Task: estimate the PBE+D3(BJ) result for As4 Ba3 Zn2 (C2/m) (remark: doubtful: it includes the strain energy of another functional's geometry).
Answer: E_form -0.86 eV/atom

Q: What does DFT (PBEsol) give for CuRh2O4 (Fd-3m) (remark: doubtful)?
A: The E_form is -0.76 eV/atom.

Q: What does r2SCAN meta-GGA give for BaFe2S3 (Cmcm) (remark: doubtful: it includes the strain energy of another functional's geometry)?
A: The E_form is -1.00 eV/atom.

Task: estimate the DFT (PBE) result for H4 Li4 Rh1 (I4/m).
Answer: E_form -0.41 eV/atom

Task: estimate the PET-MAD-S 1.6 (machine-learned potential) result for chalcopyrite silver aluminium selenide.
Answer: E_form -0.74 eV/atom

Q: What does PBE+D3(BJ) give for Cd3 Hg1 Te5 Zn1 (Cm) (remark: doubtful: it includes the strain energy of another functional's geometry)?
A: The E_form is -0.29 eV/atom.

Task: estimate the PET-OMat-S+D3(BJ) (machine-learned potential) result for Mo1 Se1 Te1 (Cm).
Answer: E_form -0.46 eV/atom

Q: What does DFT (PBE) give for GeO2 (P6422)?
A: The E_form is -1.56 eV/atom.
Experimentally, GeO2 (phase not stated) has a formation enthalpy of -580 kJ/mol (298 K).

Q: What does PET-OMat-S (machine-learned potential) give for Co1 H4 Ni3 (Pm-3m)?
A: The E_form is -0.01 eV/atom.

Task: estimate the r2SCAN meta-GGA result for Ga2AlSbAs2 (I-4m2).
Answer: E_form -0.41 eV/atom

Q: What does DFT-LDA give for Ba1 O6 Sr1 Zr2 (Cmmm) (remark: doubtful: it includes the strain energy of another functional's geometry)?
A: The E_form is -3.68 eV/atom.

Task: estimate the DFT (PBEsol) result for Cr1 Mo3 N4 (P-3m1).
Answer: E_form -0.61 eV/atom

Task: estimate the DFT (PBE) result for Ir1 O4 Sn1 (I41md) (remark: doubtful: it includes the strain energy of another functional's geometry).
Answer: E_form -1.05 eV/atom

Task: estimate the MACE-MPA-0 (machine-learned potential) result for BaZnOS (Cmcm).
Answer: E_form -1.84 eV/atom

Q: What does vdW-DF2 give for Cu1 Sc1 Si1 (P-62m)?
A: The E_form is -0.53 eV/atom.

Task: estimate the DFT (PBE) result for Al2 Ga1 Sb3 (P3m1) (remark: doubtful: it includes the strain energy of another functional's geometry).
Answer: E_form -0.18 eV/atom

Q: What does DFT (PBE) give for Cd3 Mg2 O6 Zn1 (C2/m)?
A: The E_form is -1.56 eV/atom.

Task: estimate the r2SCAN meta-GGA result for C15 LaRu2 (Fd-3m) (remark: doubtful: it includes the strain energy of another functional's geometry).
Answer: E_form -0.12 eV/atom

Task: estimate the PET-OMat-S (machine-learned potential) result for In2 Mg1 (C2/m) (remark: doubtful: it relaxed to a cell whose proportions differ from the given one's by over 8%).
Answer: E_form -0.06 eV/atom

Task: estimate the MACE-MPA-0 (machine-learned potential) result for Ba1 Pt2 Sb6 Sr1 (Amm2).
Answer: E_form -0.54 eV/atom

Task: estimate the r2SCAN meta-GGA result for C2 Si1 Ta1 (P3m1) (remark: doubtful: it includes the strain energy of another functional's geometry).
Answer: E_form -0.08 eV/atom

Task: estimate the DFT (PBE) result for Mo1 Ta1 W14 (I-42m).
Answer: E_form 0.07 eV/atom

Task: estimate the PET-OMAD-S (machine-learned potential) result for an isolated sheet of S4 Se2 Zr3.
Answer: E_form -1.49 eV/atom

Q: What does DFT (PBE) give for Cd3 Mg1 S2 Te2 (R3m) (remark: doubtful: it includes the strain energy of another functional's geometry)?
A: The E_form is -0.61 eV/atom.

Task: estimate the PBE+D3(BJ) result for Ba1 Te6 Zr1 (Amm2).
Answer: E_form -0.71 eV/atom

Q: What does AM05 give for A15 V3Sn?
A: The E_form is -0.12 eV/atom.
When it is measured, the formation enthalpy is -66.9 kJ/mol (cubic, 298 K).

Task: estimate the vdW-DF-cx result for zirconium germanate (P21/c).
Answer: E_form -2.68 eV/atom

Task: estimate the SevenNet-l3i5 (machine-learned potential) result for wurtzite CdTe (P63mc).
Answer: E_form -0.47 eV/atom
In the lab, CdTe (F-43m) shows a formation enthalpy of -92.47 kJ/mol.

Task: estimate the MACE-MPA-0 (machine-learned potential) result for Hf3Sn3O2 (P-62m).
Answer: E_form -1.41 eV/atom

Q: What does PBE+D3(BJ) give for Mo1 S1 Te1 (R3m)?
A: The E_form is -0.59 eV/atom.

Task: estimate the optB88-vdW result for Al2 Ga2 In1 N5 (Cm) (remark: doubtful: it includes the strain energy of another functional's geometry).
Answer: E_form -0.88 eV/atom

Q: What does LAK give for Co1 Ru1 Si1 (P-62m) (remark: doubtful: it includes the strain energy of another functional's geometry)?
A: The E_form is -0.24 eV/atom.